RPBE//rev-vdW-DF2 run on reaction Co(iPr-amd)2* → Co(CH3CH(CH3)NC(CH2)NCH(CH3)CH3)(iPr-amd)* + H* on Si-terminated CoSi2(111) precovered with 16.1 Si per nm², 1.49 nm² cell, iPr-amd: N,N'-diisopropylacetamidinate (remark: may be bound too weakly, as this method favours another spin) finished: apparent activation energy relative to the gas-phase reactant = 1.80 eV
PBEsol on rescaled r²SCAN geometries run on WSi2 (I4/mmm), S trapped at a vacancy of Si, S next to 5 W and 9 Si, including the vacancy's formation, S taken from H2S with release of H2, removed Si referred to the pure element (remark: not checked against measurements; vacancy energies converge slowly with the cell's size in this crystal) finished: energy of solution ΔE_sol (ZPE not included) = 2.01 eV, solution energy with zero-point vibrational energy (ZPVE) evaluated at the r2SCAN level = 1.93 eV
a mean-field microkinetic model on RPBE//rev-vdW-DF2 (worse than guessing on published processes) run on thermal ALD of CuAl2 on Al/Cu-terminated θ-CuAl2(101) from Cu(acac)2, then Al(CH3)2Cl, then H2, doses: 10 Pa for 2 s then 100 Pa for 10 s then 100 Pa for 10 s, with 5 s purges, acac: acetylacetonate (remark: this model missed its lab check; growth from the precursor alone may be false; the precursor already loosens a ligand as it lands; the model has no sink for the precursor's carbon, so any that stays limits growth; saturation is unsure, as dense layers rebuild the surface; self-limited growth, off the film's composition, with solid C favoured) finished: net per-cycle Al growth at 300 °C = 1.3 atoms/nm², net per-cycle Cu growth at 300 °C = 1.2 atoms/nm²
transition-state theory on r²SCAN+rVV10 with PBEsol's prefactor run on single Cr adatom on the Rh(111) surface (remark: this method missed its lab check on barriers; functionals disagree on its spin; the slab's magnetism may be an artefact) finished: per-path rate constant for hopping in the lowest-barrier direction at 25 °C = 4.7e+10 s⁻¹, per-path rate constant for hopping in the lowest-barrier direction at 100 °C = 1.1e+11 s⁻¹
r²SCAN + T-matrix and Boltzmann transport run on 4H-silicon carbide, ruthenium replacing silicon (RuSi), 4H, hex. Si site, net charge +1, 1 unpaired spin, 1E+20 defects/cc, excl. free-carrier scattering, orientation avg. (remark: this method missed its lab check on dopants that give free carriers; the defect's scattering is probably a little low; leaves out scattering by the defect's spin or reorientation; rough, as its electronic state depends on the k-points; sensitive to a small gap between the defect's levels) finished: phonon thermal conductivity k_ph at room temperature for a Casimir length of 20 nm = 24.8 W/m·K, phonon thermal conductivity k_ph at room temperature for a Casimir length of 100 nm = 51.3 W/m·K, phonon thermal conductivity k_ph at room temperature for a Casimir length of 1000 nm = 83.0 W/m·K
HSE06 hybrid DFT run on hafnium orthosilicate (HfSiO4) (#141), phosphorus replacing silicon neighboring titanium replacing hafnium (PSi–TiHf), charge 0, spin 1/2, about C2v symmetry, nucleus: O with 1 P at 1.52 Å, 1 Hf at 2.16 Å and 1 Ti at 2.62 Å, 2.62 Å from the atom with the most spin, mean of 2 alike finished: ¹⁷O isotropic hyperfine coupling constant = -12.3 MHz, electron–nuclear dipolar coupling constant T for ¹⁷O (A∥ = A_iso + 2T) = -1.33 MHz, quadrupolar coupling constant χ of oxygen-17 = -5.95 MHz, asymmetry parameter of the electric-field-gradient (EFG) tensor = 0.00, Voronoi spin population of the atom = 0.010 electrons, atomic s spin population ρ_s (PAW sphere) = 0.001 electrons
rev-vdW-DF2 run on bare Ag(111), ordered monolayer of the thiol C12H23F3S (R-SH → RS* + ½ H2, R = 12,12,12-trifluorododecyl), 3.47 molecules per nm², 1 per cell (remark: not checked against measurements) finished: work function of the unfunctionalized surface = 4.81 eV
B3LYP-D4/C-PCM run on second transition state in the aqueous cleavage of the Si-N bond of Si(NH2)2-NH in the ring Si(NH2)2NH(SiH2NH)3 (a cluster model of silicon nitride) by acid hydrolysis with H3O⁺, 3 further explicit waters, etchant at 1 mol/L, associative path; at this point: H transfer finished: Si–N distance to the leaving group = 1.745 Å, magnitude of the imaginary frequency ν‡ = 478 cm^-1
r2SCAN meta-GGA run on a-InZnO (In:Zn = 2:1), Zn atom (bonded to 4 O; 3.39 Å from the defect) at an O vacancy holding one H (charge -1; as H on metal; the missing O was bonded to 4 In; nearest metals In at 1.7 Å, In at 2.4 Å, In at 2.5 Å, In at 2.5 Å and Zn at 2.8 Å) (remark: not checked against measurements; a learned potential made the glass; it may ionize in a larger cell; metals trap two of the electrons, and in HSE06 such forms are almost never as stable as charge +1; includes a lasting rearrangement of the glass; without the cell's charged background, about 0.2 eV higher per unit of positive charge; with the core hole its sign may differ) finished: Zn 1s XPS binding energy shift (initial-state approximation) referenced to the mean of all Zn sites in the defect-free film = -0.20 eV, initial-state contribution to the Zn 1s binding energy shift, referenced to the same atom with no defect present = -0.10 eV
HSE06-D3(BJ)//r²SCAN+rVV10 run on (0001) surface of β-Si3N4 covered by 6.0 NH2 and 6.0 NH per nm², reaction N-H* + SiHCl3 → N-SiHCl2* + HCl (first ligand exchange), surface cell area 1.50 nm² (remark: not checked against measurements) finished: pre-reaction adsorption energy, negative when bound = -0.73 eV
r2SCAN meta-GGA run on S at the Σ7 (0001) twist grain boundary in hcp Ru, substituting on the most open Ru site, one solute atom per 1.33 nm² (remark: this method missed its lab check) finished: energy of the segregated solute minus that of the solute on a substitutional site in bulk Ru = -1.49 eV
rev-vdW-DF2 run on single molybdenum adatom on the fluorine-terminated (111) surface of silicon (one fluorine atom per top-layer atom) (remark: the same calculation in r2SCAN+rVV10 missed its lab check on barriers; a lower route may have been missed; the adatom is metastable, as it's lower once it enters or rearranges the surface; it may sink or react before it hops; assumes that the spin changes freely along the path; functionals disagree on its spin; an idealized termination) finished: surface migration energy by the hopping mechanism, easiest direction = 1.445 eV
r²SCAN+rVV10 run on vacuum-separated ZrO2 (101) slab containing 5 cation planes and constructed from the non-centrosymmetric orthorhombic structure (space group Pca2_1), polar axis: c, adsorbates: none (remark: not checked against measurements) finished: parent-crystal ΔE vs. bulk monoclinic (P21/c) = 34.8 meV per cation
LAK on r²SCAN geometries run on In2O3 in the amorphous phase, O atom (bonded to 4 In; 3.89 Å from the defect) at an O vacancy holding one H (charge +1; as H on metal; the missing O was bonded to 4 In; nearest metals In at 1.9 Å, In at 2.2 Å, In at 2.2 Å, In at 2.7 Å and In at 3.4 Å) (remark: such values missed their lab check; a learned potential made the glass) finished: NQCC C_Q for ¹⁷O = -2.52 MHz
r2SCAN meta-GGA run on silicon carbodiimide nitride (Si2CN4) (#41), molybdenum in an interstitial position (Mo_i) finished: molybdenum Bader net charge at a total defect charge of -3 = 1.55 e, molybdenum Bader net charge at a total defect charge of -4 = 1.42 e
HSE06-D3(BJ)//r²SCAN+rVV10 run on β-ZrF4(-111), reaction Zr(NMe2)2* + F* + Ga(NMe2)3(g) → Zr(NMe2)3* + GaF(NMe2)2(g) at a top Zr atom (originally bonded to 6 F), 1.80 nm² cell (remark: not checked against measurements; a state may be metastable) finished: ΔE_uptake of the ligand = 0.53 eV
r²SCAN-D4/SMD//B3LYP-D4 with no outer waters run on the aqueous conversion of [Sn(C6H4O2)2(H2O)2] (distorted octahedral, singlet, ligand bound by 4 phenolic O) to [Sn(C6H4O2)2(H2O)3] (pentagonal bipyramidal, singlet, ligand bound by 4 phenolic O), balanced by liquid water; ligand, in any protonation state: catecholate (remark: not checked against measurements) finished: ΔG° at 25 °C = 20.8 kJ mol⁻¹
HSE06 on r²SCAN geometries run on a-InZnO (In:Zn = 5:1), O atom (bonded to 4 In; to 3 In without the defect; 3.19 Å from the defect) at interstitial H (charge -1; as a hydroxyl; nearest metals In at 2.6 Å, In at 2.7 Å, In at 2.7 Å, In at 3.0 Å and In at 3.1 Å) (remark: such values missed their lab check; a learned potential made the glass; it may ionize in a larger cell; metals trap two of the electrons, and in HSE06 such forms are almost never as stable as charge +1; includes a lasting rearrangement of the glass) finished: NQCC C_Q for ¹⁷O = -1.60 MHz
HSE06 hybrid DFT run on α-aluminum oxide, chlorine replacing oxygen neighboring silicon replacing aluminum (ClO–SiAl), charge +1, spin 1/2, about C1 symmetry, nucleus: O with 1 Si at 1.73 Å and 3 Al at 1.87 to 2.18 Å, 1.73 Å from the atom with the most spin (remark: this charge is never the stable one) finished: N_p↑ − N_p↓ in the atom's PAW sphere = 0.030 electrons
PBEsol ΔSCF on r²SCAN+rVV10 geometries run on pristine TiN (100) facet, C atom (bonded to 3 H and N) of intact adsorbed HNEtMe, areal coverage of 0.86 per square nanometer (remark: its lab check passed, but had no case like this; the hole is probably overscreened in this small cell) finished: C 1s binding energy (referenced to the Fermi level, calibrated to one measured line) = 286.94 eV
r2SCAN meta-GGA run on wurtzite-type Al0.67Sc0.33N doped with zinc on 2.08% of the cation sites and oxygen on 2.08% of the anion sites, stress-free, one Al31Sc16ZnN47O SQS, homogeneous ferroelectric reversal along the path through the layered-hexagonal nonpolar reference finished: spontaneous polarization P_s (half the switched charge along c) = 109.1 μC/cm²
TASK on r²SCAN geometries run on F-43m GaSb host with selenium incorporated at 3.12% of the antimony lattice positions (5.5×10²⁰ cm⁻³), periodically repeated neutral impurity, at the pure host's r2SCAN+rVV10 lattice constants, SOC not included (remark: not checked against measurements) finished: doping-induced energy shift of the bottom level of the split CB edge manifold = -0.316 eV, spectral weight of the lowest level formed by splitting of the conduction band edge E_c = 57 %, shift with doping of the next-to-lowest level of the split conduction band minimum (CBM) = 0.102 eV, CB-edge spectral weight in the 2nd-lowest split level = 39 %
HSE06 on r²SCAN geometries run on a-InZnO (In:Zn = 1:5), H atom (neighbours Zn at 1.71 Å (which has 3 O), Zn at 1.80 Å (2 O), Zn at 1.86 Å (3 O); nearest O at 2.71 and 2.73 Å) at an O vacancy holding two H (charge 0; as two H on metals; the missing O was bonded to 4 Zn; nearest metals Zn at 1.7 Å, Zn at 2.0 Å, Zn at 2.1 Å, Zn at 2.6 Å and In at 3.1 Å) (remark: such values missed their lab check, which had only other elements; a learned potential made the glass) finished: ²H quadrupole coupling C_Q (eQV_zz/h) = -0.043 MHz, EFG tensor asymmetry = 0.70
r²SCAN+rVV10 run on shorted MIM capacitor with a wurtzite Al0.67Sc0.33N(0001) dielectric and Rh(111) electrodes, 8 cation planes thick, ordered alloy with zigzag chains of the rarer cation, fcc Rh strained to fit the film, abrupt single-domain model, polarized from bottom to top, with one N moved from the film's outermost layer into the electrode at the top interface, one per 83 Å², neutral cell, planes counted from the interface that the polarization points away from (remark: not checked against measurements) finished: out-of-plane polar displacement of cations relative to anions in cation layer 7 = 0.48 Å, out-of-plane polar displacement of cations relative to anions in cation layer 8 = 0.68 Å